(100) orthorhombic GeSiO4 surface (Cmmm, orthorhombic), 15.3 Å slab | PBE | electron affinity 5.39 eV
trigonal CoCl2 (P-3m1, trigonal), two-dimensional crystal, 1 monolayer | rev-vdW-DF2 | electron affinity 6.27 eV
trigonal InGaSe2 (P-3m1, trigonal), two-dimensional crystal, layer count 3 | PBEsol+D3(BJ) (remark: doubtful) | electron affinity 4.49 eV
(11-20) rhombohedral ScGaN2 surface (R-3m, rhombohedral), 6.2 Å slab | LDA | electron affinity 3.23 eV
Hf3SnS6Se2, two-dimensional crystal | rev-vdW-DF2 | electron affinity 6.31 eV
(001) tetragonal SnF2 surface (P4_12_12, tetragonal), 6.3 Å slab | LDA | electron affinity 2.89 eV
(11-20) trigonal ScCuTe2 surface (P3m1, trigonal), 4.2 Å slab | PBE | electron affinity 4.00 eV
(110) zinc-blende GaAs surface, 10.0 Å slab | PBE | electron affinity 4.03 eV; vs observed: electron affinity 4.07 eV (single crystal, (110) face, photoelectric threshold minus gap)
GaAlO3 (R3m), sheet, 1 layer | PBE0@PBE (remark: doubtful) | electron affinity 3.75 eV
(10-10) trigonal Al2InGaO6 surface (P-3m1, trigonal), 10.9 Å slab | revPBE | electron affinity 3.82 eV
(11-20) rhombohedral In2CS surface (R3m, rhombohedral), 11.5 Å slab | WC | electron affinity 4.45 eV
(001) BC8 C surface, 8.9 Å slab, dangling bonds saturated with H | HSE06@PBE | electron affinity 0.76 eV
(11-20) wurtzite InSb surface, 9.2 Å slab | revTPSS | electron affinity 3.70 eV; vs observed: InSb (F-43m): electron affinity 4.59 eV (300 K)
HfO2 (Pca21), (010) surface, 10.1 Å film | LDA | electron affinity 4.14 eV; vs observed: HfO2 (phase not stated): electron affinity 2.5 eV
2H-SnS2 (P-3m1, trigonal), two-dimensional crystal, layer count 4 | PBEsol+D3(BJ) | electron affinity 5.19 eV; vs observed: SnS2 (P-3m1): electron affinity 4.16 eV (single crystal, 300 K, slight surface contamination, possible band bending, XPS and IPES)
(11-20) trigonal Al2PSb surface (P3m1, trigonal), 4.1 Å slab | PBE | electron affinity 3.89 eV